Q: What does DFT (r2SCAN) give for the recoil ejection of AlBr2 from the surface of Br/Al(110) at a coverage of 8.9 atoms/nm² (AlBr₂ with 2 Al-Br bonds to the surface given a translational kick straight out along the normal, its Al starting 1.16 Å under the highest atom, in a 0.90 nm² cell at 0 K)?
A: The mean d_Al-Br to the surface prior to the kick is 2.40 Å, the mean Al-Br bond length within the group before the kick is 2.25 Å, the net Bader charge on the group before the kick is 0.77 e, the q(Al) of the kicked atom (Bader partitioning, before recoil) is 2.27 e and the mean Bader charge ⟨q_Br⟩ of its bonding partners before the recoil is -0.81 e.